DFT results

MeOH adsorbed on amorphous HfO2 with 6.7 OH per nm², molecular adsorption, coverage 0.84 nm⁻²
functional: r2SCAN+rVV10
remark: one small patch, and a learned potential made the glass
net Bader charge of the adsorbate: 0.00 e
adsorption-induced vacuum level shift: -0.28 eV